{"formula": "free-standing monolayer 1T-PtS2", "xc": "dielectric-dependent range-separated hybrid r2SCAN", "remark": "such values missed their lab check", "valence band maximum relative to the vacuum level [eV]": -7.26}
{"formula": "bare monoclinic HfO2(001)", "xc": "HSE06//r2SCAN+rVV10", "remark": "the surface is metastable, as it has a lower form; a thin slab's edges, which may be those of its other face", "valence band maximum relative to the vacuum level [eV]": -8.09, "conduction band minimum relative to the vacuum level [eV]": -2.76}
{"formula": "free-standing monolayer 2H-MoTe2", "xc": "rev-vdW-DF2", "remark": "such values missed their lab check", "valence band maximum relative to the vacuum level [eV]": -5.08}
{"formula": "free-standing monolayer GaSe", "xc": "dielectric-dependent range-separated hybrid r2SCAN", "remark": "such values missed their lab check", "valence band maximum relative to the vacuum level [eV]": -6.79}
{"formula": "Si(111), with one OH on each top Si atom", "xc": "HSE06//r2SCAN+rVV10", "remark": "an idealized termination; a thin slab's edges, which may be those of its other face", "valence band maximum relative to the vacuum level [eV]": -4.69, "conduction band minimum relative to the vacuum level [eV]": -3.17}
{"formula": "Ge(100)-(2×1), with one H on each dimer atom", "xc": "r2SCAN+rVV10", "remark": "a thin slab's edges, which may be those of its other face", "valence band maximum relative to the vacuum level [eV]": -4.90, "conduction band minimum relative to the vacuum level [eV]": -3.54}
{"formula": "free-standing monolayer GeSe (puckered)", "xc": "dielectric-dependent range-separated hybrid r2SCAN", "remark": "such values missed their lab check", "valence band maximum relative to the vacuum level [eV]": -5.51}
{"formula": "free-standing monolayer InSe", "xc": "rev-vdW-DF2", "remark": "such values missed their lab check", "valence band maximum relative to the vacuum level [eV]": -6.16}
{"formula": "hydroxylated wurtzite ZnO(10-10), with 3.0 terminal OH, 3.0 bridging OH and 3.0 H2O per nm²", "xc": "r2SCAN+rVV10", "remark": "a thin slab's edges, which may be those of its other face", "valence band maximum relative to the vacuum level [eV]": -5.87, "conduction band minimum relative to the vacuum level [eV]": -4.07}
{"formula": "free-standing monolayer PdSe2 (pentagonal)", "xc": "dielectric-dependent range-separated hybrid r2SCAN", "remark": "such values missed their lab check", "valence band maximum relative to the vacuum level [eV]": -6.30}
{"formula": "free-standing monolayer MoSi2N4", "xc": "HSE06 hybrid DFT", "remark": "such values missed their lab check", "valence band maximum relative to the vacuum level [eV]": -5.79}
{"formula": "free-standing monolayer MoS2 (2H) under 2% biaxial compression", "xc": "dielectric-dependent range-separated hybrid r2SCAN", "remark": "such values missed their lab check", "valence band maximum relative to the vacuum level [eV]": -6.58}
{"formula": "bare GaN(10-10)", "xc": "r2SCAN+rVV10", "remark": "a thin slab's edges, which may be those of its other face", "valence band maximum relative to the vacuum level [eV]": -5.86, "conduction band minimum relative to the vacuum level [eV]": -3.90}
{"formula": "free-standing monolayer GeS (puckered)", "xc": "rev-vdW-DF2", "remark": "such values missed their lab check", "valence band maximum relative to the vacuum level [eV]": -5.16}
{"formula": "free-standing monolayer 1T-SnSe2", "xc": "dielectric-dependent range-separated hybrid r2SCAN", "remark": "such values missed their lab check", "valence band maximum relative to the vacuum level [eV]": -7.05}
{"formula": "free-standing monolayer 2H-WS2", "xc": "r2SCAN+rVV10", "remark": "such values missed their lab check", "valence band maximum relative to the vacuum level [eV]": -5.95}